Calculated properties

Crystal; Space group; System; Theory; Remark; Result
Ti3Ir2NiIn2Si; Ama2; -; SevenNet-0 (machine-learned potential); -; "highest Γ-point phonon frequency of the simulation cell 253.2 1/cm; energy relative to the Amm2 ordering 60.70 meV atom⁻¹"
lanthanum scandate; P3m1; -; revTPSS; doubtful: it includes the strain energy of another functional's geometry; formation enthalpy -3.4 eV per atom
Hg2Cd3Te5; R3m; +1% biaxial strain in the (11-20) plane; Stillinger-Weber (force field); -; average volume per atom 34 Å³ per atom
Al3Ir2RuSc3; P-62m; -; r2SCAN; -; formation enthalpy -0.9 eV per atom
Pd7Hf; Fm-3m; 3 GPa; HSE06; -; computed band gap Eg 0.0 eV
Cd4AtI7; Cm; -; HSE06; -; computed direct gap Eg,dir 2.868 eV
CdSr2GeN; P21/m; biaxial ε∥ = -2%, (001) plane; PET-MAD-S 1.6 (machine-learned potential); -; "strain energy per atom 6.131 meV atom⁻¹; direction-averaged in-plane stress σip (positive for tension) -2.056 GPa"
Cd5MnZrHf5; Imm2; -; PBEsol; -; density of electronic states g(E) within roughly 0.4 eV on either side of the Fermi level 0.619 states/eV per atom